DFT results

Crystal; Space group; Functional; Result; lab value
GaAl3N4; Cm; r²SCAN+rVV10; "electron DOS mass 0.28 m_e; hole DOS mass 1.94 m_e; closest approach in energy of the next band to the lowest conduction band in the vicinity of the CBM 1.29 eV; smallest principal value of the conduction-band effective mass tensor 0.28 m_e; electron effective mass in the heaviest direction 0.30 m_e; energy of the lowest opposite-spin conduction state above the conduction band minimum 0.00 eV"; -
Si4B4O7N4H2; C2; DD-r²SCANH; calculated energy band gap 7.71 eV; -
Re2Pt4N; P63/mmc; r2SCAN; mean atomic volume 13.6 A^3/atom; -
NaLi2Al3Sb2Te2Br2; P3m1; r²SCAN+rVV10; mean atomic volume 28.6 A^3/atom; -
Zr2ON2; Pbca; r2SCAN; "ρ 5.76 g/cm3; atomisation energy per atom 7.17 eV/atom"; -
(210) MgZn7Sc4Ti8Ta4O40 surface; P2; r2SCAN; surface energy γ 0.89 J/m^2; -
Zr6Co5As7; P3m1; r2SCAN; "ρ 7.08 g/cm3; atomisation energy per atom 5.13 eV/atom; DOS at the Fermi level 0.204 per eV per atom"; -
Ti2MoTc2Co; P-3m1; r2SCAN; magnetic moment 0.19 μ_B/atom; -
KTl3Cr2V2Cl10F2; P1; HSE06; calculated energy band gap 2.59 eV; -
HfZr2Pd3; P4mm; r2SCAN; "ρ 10.19 g/cm3; energy relative to competing phases 40 meV/atom; atomisation energy per atom 5.65 eV/atom; DOS at the Fermi level 0.67 per eV per atom"; -
(20-21) WN surface; P63/mmc; r2SCAN; electron work function 4.66 eV; WN (phase not stated): work function = 5 eV (capacitor top electrode material)
LaAu5; P6/mmm; r2SCAN; "ρ 14.74 g/cm3; energy relative to competing phases 66 meV/atom; atomisation energy per atom 4.00 eV/atom; DOS at the Fermi level 0.42 per eV per atom"; -
Cs12Ag5BiAuTa5Te20Se4; C2; r2SCAN; "shear modulus 6 GPa; Young's modulus 14 GPa"; -
(130) CsAgZrS3 surface; Cmcm; r²SCAN+rVV10; valence band maximum below the vacuum level 4.63 eV; -
V2O3(SO4)2; C2; r²SCAN+rVV10; bulk modulus K 45 GPa; -
MgAl2O4; P21/m; r2SCAN; "ρ 3.59 g/cm3; energy relative to competing phases 68 meV/atom; atomisation energy per atom 6.08 eV/atom"; MgAl2O4 (Fd-3m): density = 3.57 g/cm³, cohesive energy = 6.101 eV per atom